clean Mo(110), surface Mo atom (bonded to 10 Mo, and to Cl of the adsorbate; level with the adsorbate-free surface's top heavy atom; one of 4 alike) beside reacted SiCl2 (split into Si (on Mo) and 2 × Cl (on Mo)), coverage 0.89 per nm² by PBEsol ΔSCF on r2SCAN+rVV10 geometries (remark: its lab check passed, but had no case like this; other products may be lower) -> Mo 3d5/2 binding energy (referenced to the Fermi level, calibrated to one measured line) 227.73 eV, Mo 3d5/2 CLS relative to the substrate component -0.17 eV